Computed values

Ba2SrCl6 in P-62m, No. 189 by PBEsol -> Voigt–Reuss–Hill shear modulus 17.86 GPa, E_VRH 46.67 GPa, elastic stiffness constant C11 65.38 GPa, elastic stiffness constant C12 33.32 GPa
β-B3Si, Bi_{Si} center (site 1 of 2), 1 in 16 by MACE-MPA-0 (machine-learned potential) -> substitution energy E_sub 1.65 eV
SrAg2GaSi in I4mm, No. 107 by PBEsol -> average DOS within approximately ±0.2 eV of the Fermi level 0.382 states/eV per atom, Voigt–Reuss–Hill shear modulus 33.94 GPa, E_VRH 88.34 GPa, elastic stiffness constant C11 130.5 GPa, elastic stiffness constant C12 24.69 GPa, elastic stiffness constant C13 60.46 GPa
Mg4RhAg in P4/mmm, Li substituting for Ag, 1 in 4 by MS-PBEl (remark: doubtful) -> average DOS within approximately ±0.4 eV of the Fermi level 0.297 states/eV per atom
TiP2O6F2 in P-3, No. 147 by SevenNet-l3i5+D3(BJ) (machine-learned potential) -> elastic stiffness constant C44 18.42 GPa, Poisson's ratio (Voigt–Reuss–Hill average) 0.143
cubic indium germanate by HSE06 -> calculated largest energy gap near the Fermi level 3.157 eV, calculated highest occupied to lowest unoccupied eigenvalue gap 3.157 eV; vs lab value: In2Ge2O7 (C2/m): band gap = 4.43 eV
Cs2Ag2HfSe4 in C222, No. 21 by N12-SX -> calculated largest energy gap near the Fermi level 2.675 eV, calculated highest occupied to lowest unoccupied eigenvalue gap 2.675 eV
Ta4Rh5In in P4/mmm by r²SCAN -> volume per atom 15.8 Å^3/atom
PrNiGe2 in Cmcm, No. 63 by PBEsol+DMFT -> largest long-lived d-shell local moment in the paramagnetic state 0.046 Bohr magnetons, max. d-shell μ_inst 0.984 Bohr magnetons, quasiparticle mass renormalisation 1.097
americium(III) chloride in P63/m, No. 176, neutral Li_{i} center, 24-atom cell by HSE06 -> total magnetic moment per cell 37 Bohr magnetons, highest spin magnetic moment among all atomic sites 5.924 Bohr magnetons
Sc2Zr2O7 in C2/m, No. 12, (010) slab, 4.4 Å film by rSCAN -> calculated direct gap E_g,dir 3.911 eV
Co2GaGe in Fm-3m, No. 225 by PBEsol -> Debye temperature derived from elastic moduli 373.5 K
Cs2InBiI6 in R-3, No. 148, Sb_{Bi} center, 1 in 4 by RS-DDH -> calculated largest energy gap near the Fermi level 1.580 eV, calculated highest occupied to lowest unoccupied eigenvalue gap 1.580 eV
La5PSe4 in I4/mmm, No. 139, neutral Se_{i} center, 30-atom cell, from the pure elements by LDA (remark: doubtful: it includes the strain energy of another functional's geometry) -> E_f 0.29 eV
Ba2Bi2O7 in Imma, Ge substituting for Bi (site 1 of 2), 1 in 8 by PBEsol -> substitution energy E_sub -0.32 eV
NaLi4NBr2 in R-3m, No. 166, (11-20) slab, 9.5 Å film by HSE12s -> calculated band gap E_g 2.10 eV
ZrWO4 in I41/amd, (110) surface, 7.0 Å film by r2SCAN+rVV10 -> surface energy γ 1.46 J/m2
Li2BeGeSe4 in I-4, No. 82 by r²SCAN -> volume per atom 21.7 Å^3/atom
AgZnCdTlS4 in I-4, No. 82 by SOGGA -> average electron effective mass 0.05 mₑ
Sr4PbTe5 in I4/mmm, No. 139 by HSE06 -> volume per atom 37.0 Å^3/atom
Mg4IrPdGe2 in P-6m2, No. 187, Sn_{Ge} center (next to 3 Ir), 12.5% Sn by HSE03 -> average DOS within approximately ±0.4 eV of the Fermi level 0.174 states/eV per atom
Mg3HfNi4 in P4/mmm, No. 123 by HISS -> calculated band gap E_g 0.00 eV
SnGe12Si3 in Pm, B substituting for Ge (site 9 of 12), 1 in 24 by HSE06 -> substitution energy E_sub 1.22 eV
In2GeS in I-42d, No. 122 by HSE06 -> calculated direct gap E_g,dir 0.605 eV